Simulation summary

With r2SCAN with HSE06 band edges, we obtain for a scandium-for-magnesium substitution (Sc_Mg) in ordered Mg₀.₁₂₅Zn₀.₈₇₅Se (space group F-43m) (alloy with ordered site occupancies, growth conditions best suited to forming the defect, μ_Sc − μ_Sc(elemental) = -2.4 eV, μ_Mg − μ_Mg(elemental) = -1.24 eV) (remark: not checked against measurements) a formation energy with Fermi level at valence band top (charge +1) of -0.77 eV, a formation energy with Fermi level at valence band top (charge -1) of 4.88 eV and a formation energy with Fermi level in mid gap of 0.48 eV. Calculations on solid Ni(C11H25NPS)2 (C11H25NPS has SMILES CC(C)N=P([S-])(C(C)(C)C)C(C)(C)C) (molecular crystal, space group P21/c, 4 formula units per primitive cell) with rev-vdW-DF2 yield a density of 1.236 g/cm³ and a lattice constant along the unique axis of 11.640 Å. Calculations on an O atom (bonded to 3 In; 2.31 Å from the defect) at an O vacancy (charge +2; the missing O was bonded to 3 In; nearest metals In at 2.3 Å, In at 2.4 Å, In at 2.4 Å, In at 3.2 Å and In at 3.5 Å) in amorphous ternary oxide containing indium and zinc in a mole ratio of 5 to 1 with HSE06 on r2SCAN geometries (remark: such values missed their lab check; a learned potential made the glass; the sign means little, as η is near 1) yield a quadrupole coupling C_Q of ¹⁷O of -5.13 MHz. Calculations on gaseous TaCl4(OiPr) (name: tetrachloro(isopropoxo)tantalum) with G0W0@ωB97X-D3(BJ)//ωB97X-D3(BJ) (remark: not checked against measurements) yield a binding energy of occupied level 13 (counted from the highest, with levels of like energy grouped) of 14.6 eV, a binding energy of occupied level 14 (counted from the highest, with levels of like energy grouped) of 15.9 eV, a binding energy of occupied level 15 (counted from the highest, with levels of like energy grouped) of 16.5 eV, a binding energy of occupied level 16 (counted from the highest, with levels of like energy grouped) of 17.7 eV, a binding energy of occupied level 17 (counted from the highest, with levels of like energy grouped) of 20.4 eV and a binding energy of occupied level 18 (counted from the highest, with levels of like energy grouped) of 23.4 eV. Calculations on Ti on Hf's site next to a vacancy of O in HfSiO4 (space group I41/amd) (charge -1, spin 1/2, about Cs symmetry, nucleus: Ti with 7 O at 2.11 to 2.27 Å, part of the defect and with the most spin) with PBEsol on HSE06 geometries yield a net spin on the atom (in its Voronoi cell) of 0.923 electrons. With HSE06 hybrid DFT, we obtain for a calcium–fluorine defect pair (Ca_Hf–Fᵢ) in monoclinic HfO₂ (total spin moment of 1 μB in the -2 charge state and 0 μB in the -3 charge state, with a metastable structure in the -2 charge state) (remark: one charge is never the lowest (negative U); such barriers missed their lab check, and real ones can be far lower) a classical capture barrier from the configuration-coordinate curves (electron capture at charge -2) of 0.58 eV. Calculations on a germanium-for-antimony substitution (Ge_Sb) in ordered AlSb₀.₁₂₅As₀.₈₇₅ (space group F-43m) (atomically ordered alloy, each species in equilibrium with its pure elemental phase) with rev-vdW-DF2 with HSE06 band edges (remark: not checked against measurements) yield a formation energy with Fermi level in mid gap of 0.56 eV and a most stable charge with Fermi level in mid gap of -1 e. Calculations on an ordered monolayer of the sulfonic acid C6H6O3S (R-SO3H → RSO3* + ½ H2, R = phenyl) on bare TiN(100) (4.48 molecules per nm², 2 per cell) with r2SCAN+rVV10 on rev-vdW-DF2 geometries (remark: not checked against measurements) yield a reaction energy per molecule (from the uncoated surface and the gas, negative if favourable) of -3.05 eV and a work function of the uncoated surface of 2.79 eV. With LAK with a full core hole on r2SCAN geometries, we obtain for an O atom (neighbours Ga at 1.96 Å (which has 4 O), In at 2.09 Å (5 O), In at 2.17 Å (5 O), Zn at 2.25 Å (5 O); 1.8 Å from the defect) at an O vacancy (charge +2; the missing O was bonded to 2 In and 1 Ga; nearest metals In at 2.0 Å, Ga at 2.1 Å, Ga at 2.5 Å, In at 2.7 Å and Ga at 3.3 Å) in amorphous InGaZnO4 (cooled at 3 K/ps) (1 eV broadening, energy scale calibrated to ZnO's measured peak) (remark: such values missed their lab check; a learned potential made the glass) an onset of the O K-edge absorption (where the cross-section reaches 0.25 Mb) of 531.83 eV, a centroid of the O K-edge absorption (over 528 to 548 eV) of 538.53 eV, a peak energy of the O K-edge absorption (1st of 2 peaks) of 533.4 eV and a peak energy of the O K-edge absorption (2nd of 2 peaks) of 541.3 eV. Calculations on an intermediate of the gas-phase reaction MoO2Br2 + Si(OH)3(Si(OH)3) → MoO2(Si(OH)3)Br + SiBr(OH)3 (singlet, whose only reacting bonds are the old Si-Si and the new Si-Br, off the path; second reactant: a molecular model of an oxygen vacancy, which is an Si-Si bond; surface modeled: silica) with PW6B95-D3(BJ)//ωB97X-D3(BJ) (remark: not checked against measurements) yield an enthalpy at 298 K relative to the separated reactants of -31.1 kJ/mol. With r2SCAN+rVV10, we obtain for single Pb atom on freestanding 1T-ZrS₂ monolayer with one S vacancy in the top S layer (adatom arriving from the upper side, at its relaxed position) (remark: this method missed its lab check) a height above the sheet's mid-plane of 2.57 Å. Calculations on a shorted metal-ferroelectric-metal structure of Pca2_1 Hf₀.₅Zr₀.₅O₂(001) with O-terminated IrO₂(100) as top and bottom electrodes (8 cation planes thick, ordered alloy, rutile IrO2 strained to fit the film, abrupt single-domain model, polarization counted from cubic fluorite, with 1/2 O removed and 1/2 F added for each outermost cation at its top interface, polarized away from the top interface, at the interface that the polarization points toward) with r2SCAN+rVV10 (remark: not checked against measurements; the film reconstructed here) yield an areal density of contacts from the film's Zr to the electrode's O of 6.3 per nm², a shortest length of contacts from the film's Zr to the electrode's O of 2.04 Å, a mean length of contacts from the film's Zr to the electrode's O of 2.21 Å, an areal density of contacts from the film's Hf to the electrode's Ir of 6.3 per nm², a shortest length of contacts from the film's Hf to the electrode's Ir of 2.67 Å and a mean length of contacts from the film's Hf to the electrode's Ir of 3.23 Å.